First-principles data

Within rev-vdW-DF2, Mo((CH₃)₃CN)2(N(CH₃)₂)2* → Mo((CH₃)₃CN)(N(CH₃)₂)2* + (CH₃)₃CN* on Mo(321) at an Si precoverage of 5.4 nm⁻² (A = 1.67 nm²) (remark: this method missed its lab check on clean surfaces' barriers; the clean surface's value is doubtful) is found to have a change in apparent activation energy relative to the clean surface, both measured from the gas phase of 2.35 eV.